Compound & Space group & Method & DOS near E$_{F}$ (about ±0.2 eV) [states/eV per atom] & Spin polarisation near the Fermi level [%] & Maximum atom-resolved spin moment [μB] \\
\hline
SbNiF$_{6}$ & R-3, No. 148 & LDA (VWN) & 0.326 & -74.27 & 1.389 \\
Fe2Co3Ge & C2/m & DFT-PBEsol & 0.949 & -50.98 & 2.484 \\